DFT results

When a (111)-oriented surface of Y9Fe4Ni2 (P-1) is calculated with DFT-r2SCAN, the surface energy is 1.11 J/m². We ran r2SCAN+rVV10 on NiCoMnMo4B7N7Se2S6Cl6 (P3) and found that its largest atomic moment is 4.49 μB, its magnetisation is 0.00 T and its lead of parallel spins over the best other order is -2 meV per magnetic atom.